[DFT-LDA] CrAu5 [Cmmm], Fe substituting for Cr, 1 in 4 (remark: doubtful): spin polarization ratio near the Fermi energy = 27.65 %
[DFT (PBEsol)] trigonal Cd₂EuSb₂ [P3̄m1]: spin polarization ratio near the Fermi energy = 93.88 %, maximum spin magnetic moment on a single atom = 6.878 Bohr magnetons
[MS1] orthorhombic RuTi₂Sr₃O₉ [Cmmm], Nb_Ti defect, 1 of 4 replaced (remark: doubtful): spin polarization ratio near the Fermi energy = -56.01 %
[DFT (PBEsol)] tetragonal Ce₂MgSi₂ [P4/mbm], Li_Mg defect, 1 of 6 replaced (remark: doubtful: the average over energy may be far from the value at the Fermi level itself, and can even change the other way): spin polarization ratio near the Fermi energy = 41.91 %
[DFT-LDA] L12 Fe₃Ge (remark: doubtful): spin polarization ratio near the Fermi energy = -54.10 %
[DFT (r2SCAN)] rhombohedral Ga₃Co₄Mn [R3̄m] (remark: doubtful: the average over energy may be far from the value at the Fermi level itself, and can even change the other way): spin polarization ratio near the Fermi energy = 15.08 %
[DFT (r2SCAN)] (001) monoclinic Ag₆Au₂Mn surface [C2/m], 18.1 Å thick layer: spin polarization ratio near the Fermi energy = -17.31 %, maximum spin magnetic moment on a single atom = 4.427 Bohr magnetons
[DFT (PBEsol)] triclinic Pd₅S₂ [P1̄], Mn_Pd defect (10-fold site), 1 of 20 replaced: spin polarization ratio near the Fermi energy = 2.25 %, net magnetic moment of the simulation cell (spin only) = 3.88 Bohr magnetons, maximum spin magnetic moment on a single atom = 3.545 Bohr magnetons